Computed values

A neutral As vacancy in GaAlNAs (space group P2221) (32-atom cell) was studied in r²SCAN+D3(BJ)-ATM, where its N(E) within ~0.4 eV of EF equals 0.132 states/eV per atom.